{"compound": "Gd2Co2Hg", "space_group": "Cmmm, no. 65", "method": "r²SCAN", "net magnetic moment μ [μB per atom]": 2.54}
{"compound": "CuInF5", "space_group": "C2/c", "method": "r²SCAN+U", "net magnetic moment μ [μB per atom]": 0.00}
{"compound": "Zr3MnCo7Ir", "space_group": "R3m, no. 160", "method": "r²SCAN", "net magnetic moment μ [μB per atom]": 1.06}
{"compound": "Sc2Mg2Ti", "space_group": "I4/mmm, no. 139", "method": "r²SCAN", "net magnetic moment μ [μB per atom]": 0.00}
{"compound": "jarosite-type NaV3(SO4)2(OH)6", "method": "r²SCAN+U", "net magnetic moment μ [μB per atom]": 0.23}
{"compound": "BiCrWO6", "space_group": "P42nm, no. 102", "method": "r²SCAN+U", "net magnetic moment μ [μB per atom]": 0.00}
{"compound": "Y2CoZnC", "space_group": "P4/mmm, no. 123", "method": "r²SCAN", "net magnetic moment μ [μB per atom]": 0.00}
{"compound": "Mn4O7F", "space_group": "Pc", "method": "r²SCAN+U", "net magnetic moment μ [μB per atom]": 1.08}
{"compound": "ordered Zr2.5Ti0.5Ru2", "space_group": "P4/mmm, no. 123", "method": "r²SCAN", "net magnetic moment μ [μB per atom]": 0.00}
{"compound": "Ti4NiRu3", "space_group": "Pmmm", "method": "r²SCAN", "net magnetic moment μ [μB per atom]": 0.00}
{"compound": "LaCo12B6", "space_group": "R-3m, no. 166", "method": "r²SCAN", "net magnetic moment μ [μB per atom]": 0.50, "observed": "saturation moment per atom 0.285 μB (4 K, at 2 T)"}
{"compound": "La2MnPd3P4", "space_group": "P-4m2", "method": "r²SCAN", "net magnetic moment μ [μB per atom]": 0.00}